Zn2Ir (space group P-62m, no. 189) by optB88-vdW → calculated band gap 0.00 eV [measured: Zn2Ir (phase not stated): band gap = 0 eV (a metal, no gap)]
Al2Ga2PAs3 (space group Fmm2, no. 42) by DFT-HSE06 → calculated direct gap Eg,dir 2.106 eV
In2KCsO2 (space group Cm, no. 8) by DFT-HSE06 → lowest Γ-point phonon frequency excluding acoustic modes (imaginary reported as negative) 49.79 1/cm
RuBaAs (space group P4/nmm, no. 129) by mBEEF → average DOS within approximately ±0.2 eV of the Fermi level 0.585 states/eV per atom